At the AM05 level, a Ge substitutional on Sb (next to 2 Ga and 2 In) in indium gallium aluminum antimonide InGa₂AlSb₄ in #25 (6.25% Ge) shows a computed gap between filled and empty levels of 0.000 eV. At the revTPSS level, an Al substitutional on Zn (site 3 of 3) in magnesium zinc oxide Mg₂Zn₃O₅ in #160 (16.7% Al) shows a computed gap between filled and empty levels of 0.000 eV. According to rev-vdW-DF2, a Sb substitutional on Te (site 2 of 3) in W₄S₅Te₃ in #156 (11.1% Sb) has a computed gap between filled and empty levels of 0.000 eV. At the GFN1-xTB (tight binding) level, C substituting for Si (site 2 of 2) in R8 Si in R-3 (under -1% of biaxial strain in the (0001) plane, 12.5% C) shows a computed gap between filled and empty levels of 0.000 eV. According to r2SCANh, a N substitutional on O (3-fold site) in sodium lithium niobium oxide NaLiNb₂O₆ in #146 (1 in 24) has a computed gap between filled and empty levels of 1.913 eV, a net spin moment of the cell of 1 μB and a largest spin moment on one atom of 0.631 μB. At the DFT-PBE level, a neutral Si-on-Sn antisite (site 2 of 3) in Si₂GeSn in #8 (36-atom cell) shows a computed gap between filled and empty levels of 0.000 eV. According to DFT (LDA), P substituting for Se in HfSe2 in P-3m1 (under -3% of biaxial strain in the (0001) plane, 5.56% P) has a computed gap between filled and empty levels of 0.000 eV. At the r2SCAN+D3(BJ) level, a Fe substitutional on W in MoWS₂Se₂ in #164 (1 in 6) (remark: doubtful: the moment doesn't fit the electron count, so bands are partly filled on this k-mesh) shows a computed gap between filled and empty levels of 0.000 eV. According to DFT-PBEsol, a neutral Si vacancy (site 2 of 2) in Ge₃Si in #156 (32-atom cell) has a computed gap between filled and empty levels of 0.000 eV. At the optB88-vdW level, Ge₂BiSb₃Te₈ in #1 shows a computed gap between filled and empty levels of 0.000 eV. At the DFT-PBE level, a neutral Ge vacancy (site 4 of 5) in Si₆Ge₅Sn in #156 (36-atom cell) shows a computed gap between filled and empty levels of 0.000 eV. At the DFT-PBE level, a neutral Te interstitial in cadmium mercury zinc telluride CdHgZnTe₃ in #44 (30-atom cell) shows a computed gap between filled and empty levels of 0.130 eV. According to DFT-PBEsol, a P substitutional on Ge (site 1 of 7) in Ge₇Si₃ in #8 (1 in 21) has a computed gap between filled and empty levels of 0.000 eV. At the DFT (LDA) level, a neutral In-on-Ga antisite (site 1 of 3) in InGaAs2 in P1 (24-atom cell) (remark: doubtful: the k-points may have missed a band edge, or a crossing of bands) shows a computed gap between filled and empty levels of 0.039 eV. According to GFN1-xTB (tight binding), a neutral Ge-on-Si antisite (next to 4 Si) in SiGe in #164 (under -1.2% of biaxial strain in the (0001) plane, 32-atom cell) has a computed gap between filled and empty levels of 0.000 eV. According to DFT-PBEsol, a Bi substitutional on Sn in SnSiO₄ in #65 (1 in 4) has a computed gap between filled and empty levels of 0.000 eV.